## Ag-Rh compound Ag3Rh in P63/mmc
r²SCAN+SOC results
remark: doubtful: the average over energy may be far from the value at the Fermi level itself, and can even change the other way
DOS within ~0.2 eV of EF: 0.775 states/eV per atom

## Sc4RhIn in P4/mmm
DFT (r2SCAN) results
frequency of the lowest Γ-point optical mode (negative values denote imaginary frequencies): 79.06 cm^-1